Computed values

Calculations on MoO2Cl2 adsorbed on a full inhibitor layer of butylphosphonic acid (bound by BuPO3H2 + OH* → PC4H10O3* + H2O; 3.4 per nm²) on amorphous SiO₂ surface with an OH density of 4.1 nm⁻² (1.45 nm² periodic slab model) with transition-state theory on r2SCAN+rVV10 (remark: not checked against measurements; one patch of a glass that a learned potential made; the slab has a lower form; with estimated vibrations) yield a Arrhenius activation energy of molecular desorption (400 °C) of 0.80 eV, a log10 of the prefactor of molecular desorption in s⁻¹ (400 °C) of 17.3, a log10 of the rate constant of molecular desorption in s⁻¹ (250 °C) of 9.6, a log10 of the rate constant of molecular desorption in s⁻¹ (400 °C) of 11.3 and a log10 of the rate constant of molecular desorption in s⁻¹ (550 °C) of 12.4.

Calculations on CF3COOH adsorbed on amorphous Si3N4 with 4.3 NH2 and 4.3 NH per nm² (1.16 nm² cell) with transition-state theory on HSE06-D3(BJ)//r2SCAN+rVV10 (remark: not checked against measurements; one patch of a glass that a learned potential made; the slab has a lower form) yield a Arrhenius activation energy of molecular desorption (250 °C) of 0.85 eV, a log10 of the rate constant of molecular desorption in s⁻¹ (150 °C) of 7.2, a log10 of the rate constant of molecular desorption in s⁻¹ (250 °C) of 9.2, a log10 of the rate constant of molecular desorption in s⁻¹ (350 °C) of 10.5 and a log10 of the rate constant of molecular desorption in s⁻¹ (450 °C) of 11.4.

Calculations on bis(ethylcyclopentadienyl)ruthenium adsorbed on a full inhibitor layer of (dimethylamino)trimethylsilane (bound by SiMe3(NMe2) → SiC5H14N* + ½ H2; 2.0 per nm²) on clean Mo(110) surface (1.54 nm² periodic slab model) with transition-state theory on optB88-vdW//r2SCAN+rVV10 (remark: not checked against measurements; the adsorbed precursor has a lower state, perhaps behind a barrier; with estimated vibrations) yield a Arrhenius activation energy of molecular desorption (250 °C) of 0.83 eV, a log10 of the rate constant of molecular desorption in s⁻¹ (150 °C) of 8.3, a log10 of the rate constant of molecular desorption in s⁻¹ (250 °C) of 10.2 and a log10 of the rate constant of molecular desorption in s⁻¹ (350 °C) of 11.5.

With transition-state theory on ωB97M-V//r2SCAN+rVV10, we obtain for diethyl sulfide adsorbed on amorphous HfO2 with 6.7 OH per nm² (1.19 nm² cell) (remark: not checked against measurements; one patch of a glass that a learned potential made) a Arrhenius activation energy of molecular desorption (250 °C) of 1.17 eV, a log10 of the rate constant of molecular desorption in s⁻¹ (150 °C) of 2.9, a log10 of the rate constant of molecular desorption in s⁻¹ (250 °C) of 5.6, a log10 of the rate constant of molecular desorption in s⁻¹ (350 °C) of 7.4 and a log10 of the rate constant of molecular desorption in s⁻¹ (450 °C) of 8.7.

Calculations on tricarbonyl(trimethylenemethane)ruthenium adsorbed on a full inhibitor layer of benzaldehyde (bound by benzaldehyde → C7H5O* + ½ H2; 2.5 per nm²), less one molecule per cell, on clean Ru(0001) surface (1.57 nm² periodic slab model) with transition-state theory on rev-vdW-DF2//r2SCAN+rVV10 (remark: not checked against measurements; it binds more strongly between the inhibitors; with estimated vibrations) yield a Arrhenius activation energy of molecular desorption (250 °C) of 0.54 eV, a log10 of the rate constant of molecular desorption in s⁻¹ (150 °C) of 11.1 and a log10 of the rate constant of molecular desorption in s⁻¹ (250 °C) of 12.4.

Calculations on diethyl sulfide adsorbed on bare W(110) (1.13 nm² cell) with transition-state theory on rev-vdW-DF2//r2SCAN+rVV10 (remark: this method missed its lab check on desorption) yield a Arrhenius activation energy of molecular desorption (250 °C) of 2.08 eV, a log10 of the rate constant of molecular desorption in s⁻¹ (150 °C) of -7.4, a log10 of the rate constant of molecular desorption in s⁻¹ (250 °C) of -2.7, a log10 of the rate constant of molecular desorption in s⁻¹ (350 °C) of 0.5 and a log10 of the rate constant of molecular desorption in s⁻¹ (450 °C) of 2.8.

With transition-state theory on ωB97M-V//r2SCAN+rVV10, we obtain for butyl(dimethylamino)dimethylsilane adsorbed on amorphous Al2O3 with 7.2 OH per nm² (2.22 nm² cell) (remark: not checked against measurements; one patch of a glass that a learned potential made; the slab has a lower form) a Arrhenius activation energy of molecular desorption (250 °C) of 1.41 eV, a log10 of the rate constant of molecular desorption in s⁻¹ (150 °C) of 4.2, a log10 of the rate constant of molecular desorption in s⁻¹ (250 °C) of 7.4, a log10 of the rate constant of molecular desorption in s⁻¹ (350 °C) of 9.6 and a log10 of the rate constant of molecular desorption in s⁻¹ (450 °C) of 11.1.